Calculated properties

CsHg4I [F-43m] by r2SCAN shifted to the HSE06 gap + SOC → refractive index at long wavelengths 3.08, electronic permittivity 9.49, refractive index at 589 nm 4.14, onset of direct absorption at 1 per μm 1.03 eV, calculated onset above band gap 0.43 eV, onset of direct absorption at 10 per μm 1.91 eV
CsMnAmSe3 [Cmcm] by r2SCAN+rVV10 → sizes of spin moments (with spin-orbit coupling, Mn) 4.12 μB, sizes of spin moments (with spin-orbit coupling, Am) 5.74 μB